Relaxed structures from a DFT study of Ga on Mg's site in MgZn7Se8 (F-43m)

They can include metastable forms and reference structures, such as a clean host or a free molecule. Learned potentials proposed many of the starting structures, and made any amorphous part.

A periodic cell (GaMg3Se32Zn28, net moment 1 μB), relaxed in DD-RSH-CAM:
64
Lattice="0 11.4043 0 -11.4043 0 0 0 0 11.4043" pbc="T T T"
Zn -8.551 2.856 0.004
Zn -2.87 2.88 0
Zn -8.524 8.535 0
Se -4.273 1.439 1.42
Se -7.141 4.265 1.442
Se -1.418 4.285 1.417
Se -9.967 7.133 1.421
Se -4.245 7.16 1.438
Se -7.121 9.988 1.417
Se -1.433 9.974 1.432
Se -9.929 1.477 1.503
Zn -2.848 0.019 2.847
Zn -2.84 5.716 2.84
Zn -11.388 8.559 2.848
Zn -5.689 8.565 2.84
Zn -8.525 0.001 2.869
Zn -5.701 2.862 2.851
Zn 0 2.881 2.87
Zn -8.544 5.705 2.852
Se -1.439 7.16 4.245
Se -4.245 9.967 4.245
Se -1.421 1.439 4.273
Se -7.137 1.465 4.262
Se -9.94 4.269 4.262
Se -4.263 4.288 4.263
Se -7.118 7.143 4.264
Se -9.968 9.986 4.272
Zn -11.394 0.014 5.697
Mg -5.694 0.011 5.694
Zn -8.547 2.858 5.705
Zn -2.851 2.863 5.702
Mg -11.396 5.71 5.695
Zn -5.691 5.715 5.691
Zn -8.544 8.556 5.702
Zn -2.84 8.565 5.689
Se -9.974 1.433 7.131
Se -4.262 1.465 7.137
Se -7.117 4.288 7.117
Se -1.442 4.265 7.141
Se -9.94 7.143 7.136
Se -4.264 7.143 7.117
Se -7.141 9.966 7.14
Se -1.418 9.988 7.12
Zn -2.87 0.001 8.525
Zn -5.705 2.858 8.547
Zn -8.547 5.7 8.547
Zn -2.853 5.705 8.544
Zn -0.001 8.534 8.524
Zn -5.702 8.556 8.544
Zn -0.005 2.856 8.551
Zn -8.552 11.402 8.551
Se -1.502 1.476 9.929
Se -4.262 4.268 9.94
Se -7.137 7.143 9.94
Se -9.929 9.902 9.928
Se -7.131 1.433 9.973
Se -9.974 4.276 9.973
Se -1.421 7.133 9.967
Se -4.273 9.986 9.967
Ga -11.365 0.04 11.365
Zn -5.698 0.014 11.393
Zn -11.394 5.709 11.393
Mg -5.695 5.71 11.395
Zn -2.848 8.559 11.387

A periodic cell (GaMg3Se32Zn28, charge -1), relaxed in DD-RSH-CAM with forces of up to 0.14 eV/Å left:
64
Lattice="0 11.4043 0 -11.4043 0 0 0 0 11.4043" pbc="T T T"
Zn -2.904 2.846 0.034
Mg -5.683 5.723 0.018
Zn -0.013 5.718 0.013
Zn -8.56 8.502 0.035
Zn -5.687 11.393 0.013
Zn -8.57 2.835 0.056
Zn -2.749 8.656 0.097
Se -1.246 10.161 1.246
Se -1.437 4.267 1.437
Se -4.228 7.178 1.447
Se -7.138 9.97 1.436
Se -4.281 1.401 1.47
Se -7.132 4.274 1.461
Se -10.006 7.124 1.471
Se -9.96 1.446 1.579
Zn -0.097 8.656 2.749
Zn -2.75 11.309 2.75
Zn -5.711 2.843 2.865
Zn -0.034 2.846 2.903
Zn -8.563 5.695 2.865
Zn -2.858 5.711 2.858
Zn -5.695 8.548 2.858
Zn -8.56 11.372 2.903
Se -1.447 7.178 4.227
Se -4.228 9.959 4.228
Se -7.144 1.446 4.277
Se -1.47 1.401 4.28
Se -9.96 4.261 4.277
Se -4.284 4.281 4.284
Se -7.125 7.122 4.284
Se -10.006 9.937 4.28
Zn -8.576 2.83 5.713
Zn -2.865 2.843 5.711
Zn -5.723 5.684 5.722
Mg -0.018 5.722 5.683
Zn -8.564 8.541 5.711
Zn -2.858 8.547 5.695
Mg -5.684 11.388 5.683
Zn -0.013 11.393 5.688
Se -9.999 1.407 7.119
Se -4.277 1.446 7.143
Se -7.148 4.257 7.148
Se -1.461 4.273 7.133
Se -9.961 7.128 7.143
Se -4.285 7.122 7.124
Se -7.132 9.944 7.132
Se -1.437 9.969 7.138
Zn -5.712 2.83 8.576
Zn -0.056 2.834 8.571
Zn -8.576 5.694 8.576
Zn -2.866 5.695 8.562
Zn -5.711 8.541 8.563
Zn -0.035 8.502 8.56
Zn -8.571 11.349 8.572
Zn -2.904 11.372 8.559
Se -7.119 1.407 9.999
Se -1.58 1.446 9.96
Se -9.998 4.287 9.998
Se -4.277 4.262 9.96
Se -7.144 7.129 9.96
Se -1.471 7.124 10.005
Se -9.961 9.826 9.96
Se -4.281 9.936 10.006
Ga -10.506 0.9 10.506
